Computed values

When Hf(OEt)4 adsorbed on α-cristobalite SiO2(101) with 4.9 single silanols per nm² (undissociated, 0.61 molecules/nm²) is calculated with r2SCAN+rVV10 (remark: at best metastable, as a reacted form is lower in r2SCAN+rVV10), the closest bonding distance of adsorbate Hf to surface O is 2.39 Å, the minimum H-bond length, surface O-H···O (H···acceptor distance) is 1.60 Å, the largest Δd(Hf-O) on adsorption is 0.106 Å and the largest Δd(C-O) on adsorption is 0.027 Å.